Computed values

1. SbSeCl (space group #186), tellurium dopant on a selenium site (Te_Se), 1 in 18: r2SCAN+D3(BJ) lattice parameter a 3.993 Å, unit-cell edge length c 12.29 Å, average distance from the dopant site to its 3 nearest neighbors 2.939 Å, ΔV_atom/V_atom 0.808 %
2. Fe2SN3 (space group #6): MS1 total magnetic moment per atom 0.12 Bohr magnetons per atom
3. Fe4NiIn2 (space group C2/m): PBEsol+DMFT largest persistent d-electron local moment in the paramagnet 2.144 μ_B, maximum equal-time d-shell moment 2.513 μ_B
4. (100) PdKH surface (space group #63), 5.4 Å film: HSE06 calculated minimum direct band gap 1.852 eV
5. Ga7PdY2 (space group #99): PBEsol lattice parameter a 4.146 Å, unit-cell edge length c 10.74 Å
6. (10-10) GdKTe2 surface (space group #166), 7.7 Å film: HSE06 calculated bandgap 0.85 eV
7. Au3Sb2 (space group Ibam), Ga substituting for Sb, 1 in 12: r2SCAN DOS within ~0.4 eV of EF 0.379 states/eV per atom
8. Na2SrO2 (space group P-3m1), (11-20) surface, 9.4 Å film: HSE06 surface energy 0.89 J m⁻²
9. Mo3BaSe3 (space group #176): HISS DOS within ~0.4 eV of EF 0.227 states/eV per atom
10. (110) Ni3PdB2 surface (space group #42), 5.6 Å film: r2SCAN (remark: doubtful: the cells may differ in a second way, such as a distortion that only some of them made, so their differences needn't come from the stated change) DOS within ~0.2 eV of EF 0.627 states/eV per atom
11. NiTaSi (space group #189): BEEF-vdW DOS within ~0.2 eV of EF 0.742 states/eV per atom
12. MgSc4Ag (space group P4/mmm), (101) surface, 12.6 Å film: r2SCAN-L (remark: doubtful: it includes the strain energy of another functional's geometry) surface energy 1.31 J m⁻²